First-principles data

With HSE, we obtain for the neutral Sn vacancy (VSn) in Ag1 Sn1 Y2 (space group P4/mmm) (32-atom cell, from the pure elements) (remark: doubtful: it includes the strain energy of another functional's geometry) a defect formation enthalpy ΔHf of 2.38 eV. With r2SCAN+D3(BJ), we obtain for a neutral Te-on-S antisite (TeS) (site 2 of 2) in In6 S2 Se3 Te1 (space group Cm) (36-atom cell, from the pure elements) a defect formation enthalpy ΔHf of 0.73 eV. Calculations on a neutral He interstitial in Lu2Si2O7 (space group P21/c) (44-atom cell, from the pure elements) with GGA-PBEsol yield a defect formation enthalpy ΔHf of 0.76 eV. With r2SCAN+D3(BJ)-ATM, we obtain for the neutral Ir vacancy (VIr) (site 3 of 3) in As1 Ir4 La2 P3 (space group P-4m2) (30-atom cell, from the pure elements) a defect formation enthalpy ΔHf of 1.40 eV.